compound; system; method; remark; formation energy from bulk corundum (α, R-3c) and free H2O molecules at 0 K [meV per cation]; bulk polymorph energy of the parent structure relative to α (corundum, R-3c) [meV per cation]
(010) slab in vacuum with 10 cation layers cleaved from bulk θ-Al2O3 (space group C2/m); indexed with a = 11.8 Å, b = 2.9 Å, c = 5.6 Å, coverage of 6 H2O per 64 Å² on each surface; LDA on r2SCAN+rVV10 geometries; not checked against measurements; -31.0; 127.8